First-principles data

(001)-oriented LaIrAl$_2$ surface (Cmcm, #63), 11.0 Å film / OFR2 / workfunction: 3.8 eV
monoclinic lanthanum vanadate, arsenic incorporated on the oxygen sublattice (site 1 of 4), 1 in 16 / TASK / total spin moment per cell: 1 μB / maximum atom-resolved spin moment: 0.388 μB
Ba$_3$VO$_5$ (I4/mcm, #140) / r2SCAN+D3(BJ)-ATM / maximum atom-resolved spin moment: 0.757 μB
BaCa$_2$MgSe$_4$ (Cmcm, #63), arsenic incorporated on the selenium sublattice (next to 4 Ca), 1 in 16 / PBEsol / energy of substitution: 2.8 eV
Nb$_4$Pt (Fmmm, #69) / HSE06 / calculated band gap E$_g$: 0.0 eV
Zr$_3$C$_2$S (P6$_3$/mmc, #194), nitrogen incorporated on the carbon sublattice, 1 in 16 / HSE06 / near-Fermi-level density of states (DOS, window half-width ≈ 0.4 eV): 0.205 states/eV per atom
ZrTe5 (Cmcm), Sc substituting for Zr, 1 in 6 / r2SCAN+D3(BJ) (remark: doubtful) / energy of substitution: 0.1 eV
(010)-oriented La$_2$InGe surface (Amm2, #38), 6.9 Å film / HSE06 (remark: doubtful: the cell's symmetry or starting geometry may have kept it from a lower structure) / near-Fermi-level density of states (DOS, window half-width ≈ 0.2 eV): 1.144 states/eV per atom
ordered In$_{0.25}$Ga$_{0.75}$Te$_{0.5}$Se$_{0.5}$ (P3m1, #156), neutral indium-on-selenium antisite (site 3 of 4), 48-atom cell / HSE06+D3(BJ) (remark: doubtful: a hybrid seldom loses a moment, so this one has probably kept a false state from its start) / calculated largest gap near E$_F$: 0.736 eV / calculated occupied-unoccupied gap: 0.000 eV / total spin moment per cell: 0.000 μB / maximum atom-resolved spin moment: 0.000 μB
(100)-oriented ZrNbSb surface (Pnma, #62), 11.0 Å film / r2SCAN / near-Fermi-level density of states (DOS, window half-width ≈ 0.2 eV): 0.666 states/eV per atom
TlInF3 (I4/mmm), (100) surface, 4.3 Å film / PBEsol / specific surface energy: 0.2 J m⁻²
Cs2TlAs (Amm2) / HSE06 / calculated band gap E$_g$: 0.7 eV